Calculated properties

With DFT-LDA, we obtain for MgZn4S4Se (R3m) a calculated electronic band gap of 1.58 eV.

Calculations on LaRh2In2B (P4/mmm) (on the lattice of LaCo2In2B) with r2SCAN meta-GGA yield a D(E) averaged from about 0.2 eV below to about 0.2 eV above EF of 0.739 states/eV per atom.

With DFT (PBEsol), we obtain for Ir3Ge (I4/mcm) a ρ(300 K) of 74.5 μΩ-cm.

With RPA@r2SCAN, we obtain for Ta2NbNi (P4/mmm) a formation energy per atom of -0.02 eV/atom.

With DFT (PBEsol), we obtain for Fe5SiAs (P4/mmm) a lowest optical-branch frequency at the BZ center (negative for an imaginary mode) of 103.5 1/cm.

With r2SCAN meta-GGA, we obtain for CdPbP2 (I-42d) a mean atomic volume of 27.1 A^3/atom.

With HSE06 hybrid DFT, we obtain for Ti2ZrVGe2 (P-4m2) an incompressibility of 138 GPa.

With r2SCAN meta-GGA, we obtain for Li2SOH2 (Pmn21) a formation energy per atom of -1.23 eV/atom.